DFT results

glassy Ti–O (33.3 at.% Ti and 66.7 at.% O), Cl dopant on an O site
functional: HSE06 hybrid DFT
remark: this method missed its lab check; a learned potential made the glass; only 3 of 6 sites gave a value
spread (1σ) across sites of the vertical defect level above Ev for charge -1 to 0: 0.15 eV

amorphous Si74N26 at 2.586 g/cm³
functional: r²SCAN with HSE06's shift
remark: a learned potential made the glass; this method failed a lab check: refractive index
refractive index (633 nm): 3.722

amorphous B72N14C7H7 at 2.452 g/cm³
functional: r²SCAN+rVV10
remark: a learned potential made the glass
elastic modulus (E): 339.892 GPa
CN_avg: 4.905
average bond length: 1.706 Å
ΔEf: -0.073 eV atom⁻¹
pressure (p): 2.169 GPa

glassy Al–P–O (16.7 at.% Al, 16.7 at.% P and 66.7 at.% O)
functional: r²SCAN+rVV10
remark: a learned potential made the glass
harmonic cV at 500 K: 0.967 J/g·K
harmonic cV at 600 K: 1.03 J/g·K

amorphous Ge19Te73Se8
functional: r²SCAN+rVV10
remark: a learned potential made the glass; this method failed its lab check; its conductivities tend to be low
Allen–Feldman thermal conductivity κAF at 300 K: 0.121 W/(m K)
thermal diffusivity α at 300 K: 0.106 mm²/s

amorphous Zr66Si15Al10Ti9 oxide
functional: r²SCAN+rVV10
remark: a learned potential made the glass; this method failed its lab check; its conductivities tend to be low
kAF (T = 100 K): 0.463 W/(m K)
kAF (T = 150 K): 0.656 W/(m K)
kAF (T = 200 K): 0.796 W/(m K)
kAF (T = 250 K): 0.894 W/(m K)
kAF (T = 400 K): 1.05 W/(m K)
kAF (T = 500 K): 1.10 W/(m K)

amorphous Sn58Zn23In19 oxide
functional: r²SCAN+rVV10
remark: a learned potential made the glass
density: 6.44 g/cm^3

glassy Ge0.35Te0.27Se0.38
functional: r²SCAN with HSE06's shift
remark: a learned potential made the glass
refractive index (1550 nm): 3.274

amorphous Ta16Zr15La5Te64 oxide
functional: r2SCAN meta-GGA
remark: a learned potential made the glass
DC dielectric constant: 20.377

glassy Hf0.54Zr0.27Y0.1Si0.09O1.95
functional: r²SCAN+rVV10
remark: a learned potential made the glass
dielectric constant (electronic part): 4.25
relative permittivity εr (static): 18.9

glassy Hf0.31Zr0.24Mg0.23Al0.22O1.66
functional: r²SCAN+rVV10
remark: a learned potential made the glass; this method failed its lab check; its conductivities tend to be low
Allen–Feldman thermal conductivity κAF at 300 K: 0.942 W/(m K)
thermal diffusivity α at 300 K: 0.371 mm²/s

glassy Ge0.24As0.41Te0.27Se0.08
functional: r²SCAN+rVV10
remark: a learned potential made the glass
harmonic cV at 100 K: 0.199 J/g·K
harmonic cV at 150 K: 0.236 J/g·K
harmonic cV at 200 K: 0.253 J/g·K
harmonic cV at 250 K: 0.262 J/g·K
harmonic cV at 300 K: 0.268 J/g·K
harmonic cV at 400 K: 0.273 J/g·K